Simulation summary

Formula, Symmetry, Functional, N(EF) [per eV per atom]
K6VP4, P63mc, r²SCAN+rVV10, 0.88
YSc2MgGa4, R-3m, r2SCAN, 0.50
intermetallic ScZr2Pd3, "P4/mmm, no. 123", r2SCAN, 0.81
intermetallic ThAu2Al2, "P4/nmm, no. 129", r2SCAN, 0.36